Simulation summary

| Crystal | Case | Theory | Remark | Minimum energy thermochemically required for the reaction at 0 K [eV] |
|---|---|---|---|---|
| O-loss channel forming AsBr₃⁻ in DEA to gaseous AsOBr₃ | - | B2GP-PLYP-D3(BJ)//ωB97X-D3(BJ) | not checked against measurements | 1.03 |
| gas-phase dissociative ionization e⁻ + Cu(OMe) → Cu⁺ + OCH3 + 2 e⁻ | - | PBE0-D3(BJ)//ωB97X-D3(BJ) | not checked against measurements | 10.22 |
| fragmentation of an isolated SeH(NCO) molecule into SeH⁻ and NCO upon electron attachment | - | ωB97M-V//ωB97X-D3(BJ) | not checked against measurements | 0.36 |
| gas-phase dissociative electron attachment e⁻ + TaCl4(NEtMe) → TaCl3(NEtMe)⁻ + Cl | - | r²SCAN-D4//ωB97X-D3(BJ) | not checked against measurements; a ground state's spin is unsure | 2.90 |
| gas-phase dissociative ionization e⁻ + Si(CH2SiMe3)Cl3 → Si(CH2SiMe3)Cl2⁺ + Cl + 2 e⁻ | - | ωB97M-V//ωB97X-D3(BJ) | not checked against measurements | 11.44 |
| gas-phase dissociative electron attachment e⁻ + PhOMe → OPh⁻ + CH3 | parent molecule: anisole | B2GP-PLYP-D3(BJ)//ωB97X-D3(BJ) | not checked against measurements | 0.42 |
| gas-phase ion-pair formation e⁻ + Sn(OtBu) → Sn⁻ + OtBu⁺ (rearranged) + e⁻ | - | PBE0-D3(BJ)//ωB97X-D3(BJ) | not checked against measurements | 7.78 |
| gas-phase dissociative ionization e⁻ + Si(NH2)(NMe2)3 → Si(NMe2)3 + NH2⁺ + 2 e⁻ | - | r²SCAN-D4//ωB97X-D3(BJ) | not checked against measurements | 15.48 |